Calculated properties

Li2PbPuBr8 in P-1 was studied in r2SCAN+rVV10 shifted to the HSE06 gap, where its n(589 nm) at 8° from c equals 1.94, its 589 nm refractive index along an indicatrix axis inclined at 22° to a equals 2.00 and its index of refraction at 35° to the b-axis for a wavelength of 589 nm equals 2.16.

rhombohedral Cs$_3$Sc$_3$ZrS$_8$ in R-3m was studied in r2SCAN+rVV10 shifted to the HSE06 gap, where its refractive index perpendicular to the c axis at 589 nm equals 2.57 and its refractive index at 589 nm for light polarized along c equals 2.35.

UH4I5 in No. 79 was studied in r2SCAN+rVV10 shifted to the HSE06 gap, where its refractive index perpendicular to the c axis at 589 nm equals 2.30 and its refractive index at 589 nm for light polarized along c equals 2.79.

Within r2SCAN shifted to the HSE06 gap, K3EuSb2O6 in No. 164 is found to have a refractive index perpendicular to the c axis at 589 nm of 1.91 and a refractive index at 589 nm for light polarized along c of 1.80.

BiGaO3 in Cm was studied in r2SCAN shifted to the HSE06 gap, where its n(589 nm) at 14° from c equals 2.19, its refractive index along the b axis at 589 nm equals 2.33 and its 589 nm refractive index along an indicatrix axis inclined at 17° to a equals 2.34.

Within r2SCAN shifted to the HSE06 gap with spin–orbit coupling, trigonal BiMgInCl$_6$ in P-31c is found to have a refractive index perpendicular to the c axis at 589 nm of 2.14 and a refractive index at 589 nm for light polarized along c of 2.12.

Within r2SCAN+U shifted to the HSE06 gap, NiScTeO6 in P42nm is found to have a refractive index perpendicular to the c axis at 589 nm of 2.76 and a refractive index at 589 nm for light polarized along c of 3.15.

Ba4Hf3TiO12 in Amm2 was studied in r2SCAN shifted to the HSE06 gap, where its index of refraction along a at a wavelength of 589 nm equals 2.09, its refractive index along the b axis at 589 nm equals 2.09 and its refractive index at 589 nm for light polarized along c equals 2.06.

Rb2Co3S4 in Ibam was studied in r2SCAN shifted to the HSE06 gap, where its index of refraction along a at a wavelength of 589 nm equals 2.66, its refractive index along the b axis at 589 nm equals 2.57 and its refractive index at 589 nm for light polarized along c equals 2.14.

Within r2SCAN+rVV10 shifted to the HSE06 gap, monoclinic Rb$_3$CeNp$_2$S$_6$ in C2/m is found to have an index of refraction at 589 nm for light polarized perpendicular to the ab-plane of 2.22, a refractive index along the b axis at 589 nm of 2.44 and an index of refraction along a at a wavelength of 589 nm of 3.12.

Within r2SCAN shifted to the HSE06 gap, Na2Cr2O7 in P-1 is found to have a 589 nm refractive index along an indicatrix axis inclined at 50° to a of 1.95, a n(589 nm) at 40° from c of 2.06 and an index of refraction at 31° to the b-axis for a wavelength of 589 nm of 2.08.

KBa2USe5 in Immm was studied in r2SCAN+rVV10 shifted to the HSE06 gap, where its index of refraction along a at a wavelength of 589 nm equals 2.86, its refractive index along the b axis at 589 nm equals 2.86 and its refractive index at 589 nm for light polarized along c equals 2.87.

Within r2SCAN+rVV10 shifted to the HSE06 gap, triclinic C$_{15}$H$_{14}$N$_2$OS in P-1 is found to have a 589 nm refractive index along an indicatrix axis inclined at 45° to a of 1.74, a n(589 nm) at 43° from c of 1.92 and an index of refraction at 46° to the b-axis for a wavelength of 589 nm of 1.98.

rhombohedral Rb$_2$InGaF$_6$ in R-3 was studied in r2SCAN shifted to the HSE06 gap, where its refractive index perpendicular to the c axis at 589 nm equals 1.65 and its refractive index at 589 nm for light polarized along c equals 1.67.

double perovskite Dy$_2$NiMnO$_6$ was studied in r2SCAN+U shifted to the HSE06 gap, where its n(589 nm) at 18° from c equals 2.38, its 589 nm refractive index along an indicatrix axis inclined at 17° to a equals 2.41 and its refractive index along the b axis at 589 nm equals 2.44.

Within r2SCAN shifted to the HSE06 gap, tetragonal Li$_2$CaPbF$_8$ in I-4 is found to have a refractive index perpendicular to the c axis at 589 nm of 1.55 and a refractive index at 589 nm for light polarized along c of 1.58.